With r2SCAN, we obtain for Hg incorporated on the Cu sublattice (site 2 of 3) in Cu₂GaAlO₄ in Imm2 (substituted fraction x = 1/8) a substitutional energy of 2.06 eV.
Calculations on Pt substituting for Ag in Ag2Cu3Al8 in Cmmm (1 in 4) with r2SCAN yield a substitutional energy of -3.06 eV.
Calculations on Zn incorporated on the Pb sublattice (site 2 of 2) in Pb₃O₄ in Pbam (substituted fraction x = 1/12) with r2SCAN yield a substitutional energy of 0.12 eV.
Calculations on Zr substituting for Hf in HfTi5C3 in C2/m (1 in 4) with HSE06 (remark: doubtful: it includes the strain energy of another functional's geometry) yield a substitutional energy of 0.12 eV.